DFT results

OsSb2 (osmium diantimonide) (Pnnm), uniaxially strained by +2% along [100] by LDA -> computed band-gap energy 0.23 eV [measured: unstrained OsSb2 (Pnnm): band gap = 0.2 eV]
3R-molybdenum diselenide by r2SCAN+rVV10 -> lowest q = 0 optical phonon frequency ν_opt (minus sign if imaginary) 169.5 cm⁻¹